{"compound": "solid Hf(C6H10NO)2(NEt2)2 (C6H10NO has SMILES CN=C(C)C=C(C)[O-])", "system": "molecular crystal, sp. gr. C2/c, Z(primitive) = 2, assumed isotypic with the Zr analogue", "method": "rev-vdW-DF2", "remark": "this method missed its lab check on differences between like compounds; probably too high, as the crystal has no thermal expansion or disorder", "entropy of sublimation at 298 K and 1 bar [J/(mol K)]": 259}